formula, case, theory, remark, result
AlH₃Br adsorbate on Mo(110), -, optB88-vdW//rev-vdW-DF2, "the same calculation in rev-vdW-DF2 missed its lab check; a bond is so stretched that an adsorbate may be little more than its pieces; some starts fell apart, so it may be short-lived", formation energy w.r.t. Al(s) + HBr(g) + H₂(g) -3.91 eV
N on O's site in amorphous InGaZnO4, "at an O site originally bonded to Ga at 1.86 Å, In at 2.17 Å, Zn at 2.18 Å, Zn at 2.19 Å, Fermi level at the conduction band minimum, against ½N2 and ½O2", r²SCAN, "a learned potential made the glass; not checked against measurements, and a related check on crystals missed; one site in one model", defect formation energy E^f[X^q] for q = +1 4.70 eV; defect formation energy E^f[X^q] for q = -1 4.01 eV
CCHCH₂CC adsorbate on Ru(0001), -, r2SCAN+rVV10//rev-vdW-DF2, the same calculation in rev-vdW-DF2 missed its lab check, ΔE_f [CH₄(g)/H₂(g) reference] 5.19 eV
IrF on Ir(111) with 3.9 preadsorbed CO per nm², in-plane cell area 1.03 nm², RPBE//rev-vdW-DF2, the same calculation in rev-vdW-DF2 missed its lab check on clean surfaces, "formation energy w.r.t. Ir(s) + HF(g) + H₂(g) 1.25 eV; change in adsorbate binding energy from the clean surface (positive = weakened, negative = strengthened) 0.55 eV"
atomic nitrogen adsorbed on rhodium (111) with nitrogen preadsorbed at 6.0 atoms/nm², in-plane cell area 1.01 nm², r2SCAN+rVV10//rev-vdW-DF2, the same calculation in rev-vdW-DF2 missed its lab check on clean surfaces; the layer rearranges into a lower form than its reference; the slab's lower magnetic state isn't used, "ΔE_f [NH₃(g)/H₂(g) reference] 1.20 eV; change in adsorbate binding energy from the clean surface (positive = weakened, negative = strengthened) 0.85 eV"